Calculated properties

LaIr3Zn2 [P6/mmm], neutral Zn interstitial, 36-atom cell
functional: r2SCAN
maximum displacement of a host atom from its unrelaxed position: 0.884 Å

LiBaInCl$_6$ [No. 149], neutral chlorine self-interstitial ($\mathrm{Cl_{i}}$), 27-atom host supercell
functional: HSE06
maximum displacement of a host atom from its unrelaxed position: 1.973 Å

HfGe$_4$SiN$_8$ [No. 160], neutral nitrogen monovacancy ($\mathrm{V_{N}}$) (next to 1 Si), 28-atom host supercell
functional: r2SCAN
maximum displacement of a host atom from its unrelaxed position: 0.230 Å

CsNaHgF$_6$ [No. 149], neutral oxygen at an interstitial site ($\mathrm{O_{i}}$), 27-atom host supercell
functional: PBEsol
maximum displacement of a host atom from its unrelaxed position: 2.029 Å

CuIn$_5$Se$_8$ [No. 5], neutral lithium at an interstitial site ($\mathrm{Li_{i}}$), 28-atom host supercell
functional: PBEsol
maximum displacement of a host atom from its unrelaxed position: 0.470 Å

Y$_3$NiSn$_5$ [No. 157], neutral tin monovacancy ($\mathrm{V_{Sn}}$) (10-fold site), 27-atom host supercell
functional: r2SCAN
remark: doubtful: the cells may differ in a second way, such as a distortion that only some of them made, so their differences needn't come from the stated change
maximum displacement of a host atom from its unrelaxed position: 0.416 Å

BaCo$_2$B$_2$ [No. 139], neutral carbon at an interstitial site ($\mathrm{C_{i}}$), 25-atom host supercell
functional: r2SCAN
maximum displacement of a host atom from its unrelaxed position: 0.600 Å

MoZnInF$_6$ [No. 149], neutral indium self-interstitial ($\mathrm{In_{i}}$), 27-atom host supercell
functional: PBEsol
maximum displacement of a host atom from its unrelaxed position: 3.055 Å

ScPt5Si [P4/mmm], neutral Pt interstitial, 28-atom cell
functional: r2SCAN
maximum displacement of a host atom from its unrelaxed position: 0.145 Å

Ca$_5$Se$_4$Te [No. 87], neutral selenium self-interstitial ($\mathrm{Se_{i}}$), 30-atom host supercell
functional: r2SCAN
maximum displacement of a host atom from its unrelaxed position: 1.114 Å

TaMo$_3$Se$_4$Te$_4$ [No. 8], neutral oxygen at an interstitial site ($\mathrm{O_{i}}$), 24-atom host supercell
functional: r2SCAN+rVV10
maximum displacement of a host atom from its unrelaxed position: 0.203 Å

YNi$_3$AlB [No. 191], neutral carbon at an interstitial site ($\mathrm{C_{i}}$), 36-atom host supercell
functional: r2SCAN
maximum displacement of a host atom from its unrelaxed position: 0.340 Å

CaAl$_2$S$_2$Se$_2$ [No. 66], neutral aluminum self-interstitial ($\mathrm{Al_{i}}$), 56-atom host supercell
functional: r2SCAN
maximum displacement of a host atom from its unrelaxed position: 0.111 Å

Y$_2$HfN$_3$ [No. 164], neutral carbon at an interstitial site ($\mathrm{C_{i}}$), 24-atom host supercell
functional: r2SCAN
maximum displacement of a host atom from its unrelaxed position: 0.700 Å

InGa$_5$PAs$_5$ [No. 6], neutral fluorine at an interstitial site ($\mathrm{F_{i}}$), 24-atom host supercell
functional: r2SCAN
maximum displacement of a host atom from its unrelaxed position: 0.279 Å

BaCuSn [P63/mmc], neutral Sn interstitial, 24-atom cell
functional: r2SCAN
remark: doubtful: a label or description may not fit the structure that was computed
maximum displacement of a host atom from its unrelaxed position: 2.563 Å